| Crystal | Symmetry | System | Theory | Remark | Result |
|---|---|---|---|---|---|
| c-boron arsenide | - | Cl_i diffusion, path: the lowest for long-range travel, charge +1 | r2SCAN | not checked against measurements | migration barrier Em 1.62 eV; pressure derivative of the migration barrier, dE_m/dP 1.9 Å3; minimum ∂Em/∂ε_biax over orientations, (001) plane, tensile strain positive -104 meV/%; rate of change of the diffusion barrier with equibiaxial tensile strain in the (001) plane, highest value over orientations 130 meV/%; (∂Em/∂ε)_min over orientations, uniaxial stress along [110], tension positive -98 meV/%; highest change in migration barrier per unit tensile strain over all orientations, uniaxial stress along [110] 88 meV/% |
| TiN (titanium mononitride) | Fm-3m | unsupported 2.96-nm-thick nanosheet with (100) faces, made, thickness of 14 atomic planes | RPBE on rescaled r2SCAN geometries | not checked against measurements | E − E_bulk per atom at 0 K 0.041 eV per atom; effective surface energy γ_eff at 0 K (excess energy per nominal area) 1.01 J m-2 |
| silanol-terminated alpha-quartz SiO2 (0001) surface (9.7 geminal OH/nm²) after a HF uptake of 2.8 molecules/nm² | - | reaction HF(g) → HF(surface, split or whole), in-plane supercell area: 1.44 nm2 | HSE06//r2SCAN+rVV10 | not checked against measurements | average reaction energy from zero to this coverage -0.66 eV; incremental reaction energy, averaged from 1.4 per nm² up to this coverage -0.71 eV |
| Si(001)-2×1 with all other surface sites capped by H | - | band of the symmetric Si-H stretch of SiH2 bonded to Ge and Si (one mode per cell) at the reacting site after the step Si2H6(g) → Si2H5* + H* (at the two atoms of one dimer (bare Si and bare Ge)), slab model with a cell area of 2.4 nm² | PBEsol | the product may have lower forms | harmonic vibrational frequency 2113 cm-1 |